First-principles data

When AlH$_{2}$Cl* → AlH$_{2}$* + Cl* on the Al-terminated Al$_{3}$Ti(110) surface is calculated with r²SCAN+rVV10//rev-vdW-DF2 (remark: the same calculation in rev-vdW-DF2 missed its lab check), the activation barrier relative to the adsorbed reactant is 0.39 eV and the TS energy vs. gas-phase reactant is -1.75 eV. When the reaction Al(acac)* → Al* + acac* on Al/Co-terminated CoAl(110) (acac: acetylacetonate) is calculated with optB88-vdW//rev-vdW-DF2 (remark: the same calculation in rev-vdW-DF2 missed its lab check), the activation barrier relative to the adsorbed reactant is 1.78 eV. We ran rev-vdW-DF2 on the reaction (Cp)* → CHCHCHCHCH* on Si-terminated MnP-type RhSi(011) (axes b < a < c) (remark: this method missed its lab check) and found that its activation barrier relative to the adsorbed reactant is 1.84 eV. When the reaction cyclo[CH2CH2CH2CH2CH2CH2]* → cyclo[CH2CH2CH2CH2CH2CH]* + H* on Ru(0001) is calculated with rev-vdW-DF2 (remark: this method missed its lab check), the activation barrier relative to the adsorbed reactant is 0.67 eV and the TS energy vs. gas-phase reactant is -0.04 eV. We ran RPBE//rev-vdW-DF2 on the reaction H2O* → OH* + H* on Ni/Si-terminated NiSi(111) and found that its activation barrier relative to the adsorbed reactant is 0.34 eV and its TS energy vs. gas-phase reactant is 0.13 eV. When the reaction CH3CCHCCH3* → CH3CCHCCH2* + H* on Al/Ir-terminated IrAl(110) is calculated with r²SCAN+rVV10//rev-vdW-DF2 (remark: the same calculation in rev-vdW-DF2 missed its lab check), the activation barrier relative to the adsorbed reactant is 1.17 eV. We ran optB88-vdW//rev-vdW-DF2 on HCN* ⟶ CH* + N* at the Si-terminated (011) facet of IrSi (lattice constants b < a < c) (remark: the same calculation in rev-vdW-DF2 missed its lab check; a much lower path may exist) and found that its activation barrier relative to the adsorbed reactant is 2.29 eV and its TS energy vs. gas-phase reactant is 1.14 eV. We ran r²SCAN+rVV10//rev-vdW-DF2 on MoO$_{2}$Br$_{2}$(ads) → MoOBr$_{2}$(ads) + O(ads) on Mo(110) at a H precoverage of 5.3 nm⁻² (1.12 nm² cell) (remark: the same calculation in rev-vdW-DF2 missed its lab check on clean surfaces' barriers; it may split as it lands; the barrier may be too high, as the path starts above the reactants' lowest state) and found that its activation barrier relative to the adsorbed reactant is 0.71 eV. We ran optB88-vdW//rev-vdW-DF2 on the reaction CO* → C* + O* on Co(0001) (remark: the same calculation in rev-vdW-DF2 missed its lab check) and found that its activation barrier relative to the adsorbed reactant is 2.31 eV and its TS energy vs. gas-phase reactant is 0.60 eV. We ran optB88-vdW//rev-vdW-DF2 on the reaction Ta((CH3)3CN)(N(CH3)2)2* → Ta((CH3)3CN)(N(CH3)2)* + N(CH3)2* on Si-terminated TaSi2(10-12) (remark: the same calculation in rev-vdW-DF2 missed its lab check; the barrier may be too low, as DFT didn't follow the whole path) and found that its activation barrier relative to the adsorbed reactant is 0.04 eV. We ran optB88-vdW//rev-vdW-DF2 on the dissociation of adsorbed WOF$_{3}$ into adsorbed WF$_{3}$ and O on W(110) (remark: the same calculation in rev-vdW-DF2 missed its lab check; the barrier may be too low, as DFT didn't follow the whole path) and found that its activation barrier relative to the adsorbed reactant is 0.68 eV. When the dissociation of Al(N(CH$_{3}$)$_{2}$)Cl* into AlCl* and N(CH$_{3}$)$_{2}$* on Al/Rh-terminated RhAl(110) is calculated with RPBE//rev-vdW-DF2, the activation barrier relative to the adsorbed reactant is 0.82 eV. When the reaction C2H4* → CH2CH* + H* on Si-terminated ZrSi2(021) (axes c < a < b) is calculated with r²SCAN+rVV10//rev-vdW-DF2 (remark: the same calculation in rev-vdW-DF2 missed its lab check; the barrier may be too low, as DFT didn't follow the whole path), the activation barrier relative to the adsorbed reactant is 0.96 eV and the TS energy vs. gas-phase reactant is -0.49 eV. We ran rev-vdW-DF2 on SiCl$_{2}$N(CH$_{3}$)$_{2}$* → N(CH$_{3}$)$_{2}$* + SiCl$_{2}$* on Ni-terminated δ-Ni$_{2}$Si(100) (lattice parameters b < a < c) (remark: this method missed its lab check) and found that its activation barrier relative to the adsorbed reactant is 1.14 eV. We ran rev-vdW-DF2 on CH$_{2}$CHC* → CHCHC* + H* on the Si-terminated NiSi$_{2}$(111) surface (remark: this method missed its lab check) and found that its activation barrier relative to the adsorbed reactant is 1.43 eV. When the reaction SiH3Cl* → SiH3* + Cl* on Si-terminated NbSi2(10-12) is calculated with optB88-vdW//rev-vdW-DF2 (remark: the same calculation in rev-vdW-DF2 missed its lab check), the activation barrier relative to the adsorbed reactant is 0.28 eV and the TS energy vs. gas-phase reactant is -0.57 eV.